formula  system  method  remark  energy relative to the wurtzite phase [meV per formula unit]
B1-phase AlN with Mg occupying 12.5% and Zr occupying 12.5% of cation sites  0 GPa, Al<sub>36</sub>Mg<sub>6</sub>Zr<sub>6</sub>N<sub>48</sub> quasirandom supercell, single configuration  DFT-r2SCAN  the same calculation in r2SCAN+rVV10 missed its lab check  275.8
rock salt GaN with Mg on 4.17% of the cation sites and Ta on 2.08% of the cation sites  stress-free, one quasi-random Ga45Mg2TaN48 cell  HSE06 on r2SCAN+rVV10 geometries  the same calculation in r2SCAN+rVV10 missed its lab check  853.1